{"compound": "Cu with 0.23% Zr, 60 nm grains and Σ5(310) boundaries", "method": "PBE activation and segregation energies in a Korhonen-type stress, solute and void model", "log10 of the lifetime in hours": 6.34}
{"compound": "copper alloyed with 0.18% niobium (Σ5(100) twist GBs, grain size d = 200 nm)", "method": "PBE activation and segregation energies in a Korhonen-type stress, solute and void model", "log10 of the lifetime in hours": 4.35}